Task: estimate the optB88-vdW//rev-vdW-DF2 result for CO adsorbed on the (110) face of molybdenum with an existing adlayer of 2.3 acac/nm² (1.75 nm² cell, acac: acetylacetonate) (remark: the same calculation in rev-vdW-DF2 missed its lab check on clean surfaces; the layer has a lower arrangement that the search missed; the clean surface's cell may differ in width).
Answer: adsorption energy relative to that on the clean surface (positive = destabilized) 0.06 eV

Q: What does r2SCAN+rVV10//rev-vdW-DF2 give for NH3 on the hfac-covered Ru(0001) surface (1.3 hfac nm⁻²) (1.59 nm² cell, hfac: hexafluoroacetylacetonate) (remark: the same calculation in rev-vdW-DF2 missed its lab check on clean surfaces; the clean surface's cell may differ in width)?
A: The adsorption energy relative to that on the clean surface (positive = destabilized) is -0.46 eV.

Q: What does r2SCAN+rVV10//rev-vdW-DF2 give for H2 on the (111) surface of rhodium precovered with 11.9 fluorine atoms per nm² (1.01 nm² cell) (remark: the same calculation in rev-vdW-DF2 missed its lab check on clean surfaces; it may split as it lands; the slab's lower magnetic state isn't used)?
A: The adsorption energy relative to that on the clean surface (positive = destabilized) is 0.22 eV.

Task: estimate the rev-vdW-DF2 result for CH2OH adsorbed on Ir(111) precovered with 1.9 acac per nm² (1.61 nm² cell, acac: acetylacetonate) (remark: this method missed its lab check on clean surfaces; the clean surface's cell may differ in width).
Answer: adsorption energy relative to that on the clean surface (positive = destabilized) -0.03 eV

Q: What does RPBE//rev-vdW-DF2 give for SiH3SiHSiH3 on Co/Si-terminated CoSi(100) with 3.2 Me-amd nm⁻² preadsorbed (1.56 nm² cell, Me-amd: N,N'-dimethylacetamidinate) (remark: the same calculation in rev-vdW-DF2 missed its lab check on clean surfaces; the layer has a lower arrangement that the search missed; the clean surface's cell may differ in width)?
A: The adsorption energy relative to that on the clean surface (positive = destabilized) is 4.67 eV.

Q: What does RPBE//rev-vdW-DF2 give for TiI4 adsorbed on Al-terminated Al3Ti(110) precovered with 3.6 CH3CH(CH2)CH3 per nm² (1.4 nm² cell) (remark: the same calculation in rev-vdW-DF2 missed its lab check on clean surfaces; it may split as it lands; it binds differently on the clean surface)?
A: The adsorption energy relative to that on the clean surface (positive = destabilized) is 1.52 eV.

Task: estimate the optB88-vdW//rev-vdW-DF2 result for IrF6 adsorbed on Si-terminated IrSi(011) (axes b < a < c) precovered with 7.6 Cl per nm² (1.57 nm² cell) (remark: the same calculation in rev-vdW-DF2 missed its lab check on clean surfaces; it may split as it lands).
Answer: adsorption energy relative to that on the clean surface (positive = destabilized) 2.00 eV

Q: What does optB88-vdW//rev-vdW-DF2 give for SiH3SiH2SiH2 on the Si-terminated (10-12) surface of TaSi2 precovered with 9.2 Cl/nm² (1.53 nm² cell) (remark: the same calculation in rev-vdW-DF2 missed its lab check on clean surfaces; the surface itself rearranges; the layer rearranges into a higher form than its reference, and a lower one may exist; an adsorbed state may be short-lived; the layer has a lower arrangement that the search missed; may include a further rebuilding of the surface; the layer is metastable)?
A: The adsorption energy relative to that on the clean surface (positive = destabilized) is 2.10 eV.